{"compound": "Zr2Si (dizirconium silicide)", "space_group": "I4/mcm", "system": "bismuth incorporated on the silicon sublattice, substituted fraction x = 1/8", "method": "TM", "remark": "doubtful: it includes the strain energy of another functional's geometry", "energy of substitution [eV]": 1.8}
{"compound": "Pb3CdZr5", "space_group": "P63/mcm", "system": "neutral cadmium vacancy, 36-atom cell, chemical potentials of the pure elements", "method": "GGA-PBEsol", "defect formation energy [eV]": 0.9}
{"compound": "AgInSe2 (AISe)", "space_group": "R-3m", "system": "arsenic incorporated on the silver sublattice, substituted fraction x = 1/13", "method": "MS-B86bl", "remark": "doubtful: it includes the strain energy of another functional's geometry", "energy of substitution [eV]": -0.1}
{"compound": "TaSi2 (tantalum disilicide)", "space_group": "P3112", "system": "sodium incorporated on the silicon sublattice, substituted fraction x = 1/18", "method": "r2SCAN+D3(BJ)", "density of states within about 0.4 eV of the Fermi energy [states/eV per atom]": 0.274}
{"compound": "SnAg2BeSe4", "space_group": "I-4", "method": "GGA-PBEsol", "single-crystal elastic constant C13 [GPa]": 51.24, "single-crystal elastic constant C33 [GPa]": 70.69, "single-crystal elastic constant C44 [GPa]": 22.99, "VRH Poisson's ratio": 0.359, "longitudinal sound speed in the polycrystalline material [km/s]": 3.836, "polycrystalline shear wave velocity [km/s]": 1.797}
{"compound": "CuPt2SrSi2", "system": "film with its surfaces parallel to the (10-10) planes, thickness t ≈ 11 Å (ordered-cell indices), Co substitution at the outermost Pt sites", "method": "r²SCAN", "density of states within about 0.2 eV of the Fermi energy [states/eV per atom]": 0.409, "highest spin magnetic moment among all atomic sites [μB]": 1.484}
{"compound": "double perovskite NbInSr2O6", "space_group": "P21/c", "system": "zirconium incorporated on the niobium sublattice, substituted fraction x = 1/4", "method": "r2SCAN50", "computed energy gap between occupied and unoccupied states [eV]": 0.000, "total spin magnetic moment of the cell [μB]": 1, "highest spin magnetic moment among all atomic sites [μB]": 0.195}
{"compound": "Zn5Ag2Ir", "space_group": "C2/m", "system": "neutral interstitial nitrogen atom, 32-atom cell, chemical potentials of the pure elements", "method": "HSE", "remark": "doubtful: it includes the strain energy of another functional's geometry", "defect formation energy [eV]": 2.4}
{"compound": "Pd2Co3Fe", "space_group": "P-3m1", "method": "r²SCAN", "minimum optical phonon frequency ω_min at the Γ point (imaginary modes negative) [cm-1]": 56.15}
{"compound": "NbMo3WAl", "space_group": "Cm", "method": "r2SCAN-L", "remark": "doubtful: it includes the strain energy of another functional's geometry", "mixing energy relative to Mo4WAl and Nb4WAl in the C2/m structure [meV per atom]": -4.521}
{"compound": "SnGe5Se3Te3", "space_group": "Cm", "system": "indium incorporated on the germanium sublattice (site 2 of 5), 10% In-doped", "method": "r²SCAN", "cell length a [Å]": 15.00, "b-axis length [Å]": 4.109, "c lattice constant [Å]": 12.03, "average nearest-neighbor distance at the 3-coordinate dopant site [Å]": 2.862, "change in cell volume per atom [%]": 0.882}
{"compound": "Bi3Sr4LiO12", "space_group": "Im-3m", "method": "TASK", "remark": "doubtful", "hole effective mass (harmonic mean over directions) [mₑ]": 1.290}
{"compound": "Mo3Nb2S7Se3", "system": "free-standing 2D crystal", "method": "r²SCAN", "cell length a [Å]": 3.292, "b-axis length [Å]": 28.53, "distance between the outermost atomic planes [Å]": 3.322}
{"compound": "MoW2Ta3", "space_group": "P3m1", "method": "EAM (force field)", "single-crystal elastic constant C44 [GPa]": 93.37, "VRH Poisson's ratio": 0.316, "longitudinal sound speed in the polycrystalline material [km/s]": 4.729, "polycrystalline shear wave velocity [km/s]": 2.453, "Debye temperature derived from elastic moduli [K]": 319.4}
{"compound": "(11-20) RhLaP surface", "space_group": "P63/mmc", "system": "8.2 Å thick", "method": "GGA-PBEsol", "density of states within about 0.2 eV of the Fermi energy [states/eV per atom]": 0.897}
{"compound": "(110) Li2BrI surface", "space_group": "I-42d", "system": "10.7 Å thick", "method": "HSE", "nearest-neighbor distance averaged over all atoms [Å]": 2.539, "vertical distance between the film's topmost and bottommost nuclei [Å]": 8.943, "min. internuclear distance [Å]": 2.415}
{"compound": "Co7Ga3", "space_group": "C2/m", "system": "(100) surface, 11.3 Å film", "method": "GGA-PBEsol", "remark": "doubtful: the cells may differ in a second way, such as a distortion that only some of them made, so their differences needn't come from the stated change", "surface energy σ [J/m2]": 2.0}
{"compound": "In2Pt9Mo", "space_group": "P4/mmm", "system": "neutral platinum vacancy (site 3 of 4), calculated in a cell of 24 atoms", "method": "BEEF-vdW", "density of states within about 0.4 eV of the Fermi energy [states/eV per atom]": 0.653}
{"compound": "Cr3Si-type triniobium aluminide", "system": "cadmium incorporated on the aluminum sublattice, 6.25% Cd-doped", "method": "r²SCAN", "density of states within about 0.4 eV of the Fermi energy [states/eV per atom]": 1.175}
{"compound": "Nb2W6Mo3", "space_group": "C2/m", "system": "(110) surface, 8.8 Å film", "method": "r²SCAN", "WF [eV]": 4.4}
{"compound": "beta-zinc molybdenum oxide", "system": "titanium incorporated on the zinc sublattice, substituted fraction x = 1/4", "method": "r²SCAN", "energy of substitution [eV]": -3.3}
{"compound": "Ti3B4", "space_group": "Immm", "system": "bromine incorporated on the boron sublattice (3-fold site), 25% Br-doped", "method": "r²SCAN", "average nearest-neighbor distance at the 3-coordinate dopant site [Å]": 2.626, "change in cell volume per atom [%]": 39.51}
{"compound": "(101) SnTiZr surface", "space_group": "P4/nmm", "system": "10.6 Å thick", "method": "r²SCAN", "WF [eV]": 2.8}
{"compound": "In3Ga2AlN6", "space_group": "R3", "system": "Pb substituting for Ga (site 1 of 2), 1 in 4", "method": "GGA-PBEsol", "remark": "doubtful: the moment doesn't fit the electron count, so bands are partly filled on this k-mesh", "total spin magnetic moment of the cell [μB]": 0.875, "highest spin magnetic moment among all atomic sites [μB]": 0.164}